Computed values

With r2SCAN, we obtain for the point defect O_{i} in Rb8Sb2O9 (#2) a binding energy of an extra oxygen atom to the host lattice of 1.16 eV, a ΔV on adding one O atom of -5.8 Å^3 and a net cell magnetic moment change ΔM for one added O atom of 0.00 Bohr magnetons.
Calculations on the point defect O_{i} in Cs2Li2SiO4 (#2) with r2SCAN yield a binding energy of an extra oxygen atom to the host lattice of -0.13 eV, a ΔV on adding one O atom of 6.4 Å^3 and a net cell magnetic moment change ΔM for one added O atom of 0.00 Bohr magnetons.
With PBEsol, we obtain for interstitial O in K2VO2(PO4) (Cc) a binding energy of an extra oxygen atom to the host lattice of -0.41 eV, a ΔV on adding one O atom of 14.7 Å^3 and a net cell magnetic moment change ΔM for one added O atom of 0.00 Bohr magnetons.
Calculations on the point defect O_{i} in BaZnO2 (#152) with r2SCAN yield a binding energy of an extra oxygen atom to the host lattice of -0.19 eV, a ΔV on adding one O atom of 11.3 Å^3 and a net cell magnetic moment change ΔM for one added O atom of 0.00 Bohr magnetons.
With r2SCAN, we obtain for the point defect O_{i} in Cs5GdO4 (#8) a binding energy of an extra oxygen atom to the host lattice of 0.93 eV, a ΔV on adding one O atom of 7.1 Å^3 and a net cell magnetic moment change ΔM for one added O atom of 0.00 Bohr magnetons.
Calculations on the point defect O_{i} in Ba2GdPaO6 (#14) with r2SCAN yield a binding energy of an extra oxygen atom to the host lattice of -0.30 eV, a ΔV on adding one O atom of 7.7 Å^3 and a net cell magnetic moment change ΔM for one added O atom of 0.00 Bohr magnetons.